MnFeCoSi in F-43m by r²SCAN => mean Mn Bader volume 10.5 Å³, mean Fe Bader volume 10.4 Å³, mean Co Bader volume 11.3 Å³, mean Si Bader volume 12.8 Å³
C13H19ClGeN2 in P-1 by r2SCAN+rVV10 => mean N Bader volume 12.3 Å³, mean H Bader volume 6.6 Å³, mean Ge Bader volume 22.1 Å³, mean C Bader volume 9.4 Å³, mean Cl Bader volume 32.8 Å³
Ba5BiAs2 in I4/mcm by r2SCAN+rVV10 => mean Ba Bader volume 32.6 Å³, mean Bi Bader volume 64.7 Å³, mean As Bader volume 42.1 Å³
CsRbAgCl3 in P21/m by r2SCAN+rVV10 => mean Cs Bader volume 37.7 Å³, mean Rb Bader volume 28.1 Å³, mean Ag Bader volume 22.1 Å³, mean Cl Bader volume 34.9 Å³